Compound & Space group & System & Functional & Theoretical energy band gap [eV] \\
\hline
Ge$_{2}$Bi$_{2}$S$_{5}$ & P$\bar{3}$m1 & P$\bar{3}$m1-type order, 29% pairs of dissimilar atoms & r2SCAN+rVV10 & 0.70 \\
Mn2GeSe4 & I-42m & -0.8% uniaxial strain along [001] & HSE12s & 2.10 \\
LiLuNiSn & F$\bar{4}$3m & - & PBEsol+DMFT & 0.36 \\
Ge$_{2}$Si$_{5}$C & P3m1 & at a pressure of 6 GPa & HSE06 & 0.00 \\
NbAu$_{2}$Co & P4/mmm & - & PBEsol & 0.00 \\
MnAg$_{2}$ & C2/m & biaxially strained by +1.5% in the (010) plane, cell otherwise fixed & r2SCAN & 0.00 \\
MnCr$_{4}$Al & F$\bar{4}$3m & using the WCr$_{4}$Al cell parameters & PBEsol+DMFT & 0.00 \\
CuSbSeTe & R$\bar{3}$m & - & r2SCAN+D3(BJ) & 0.51 \\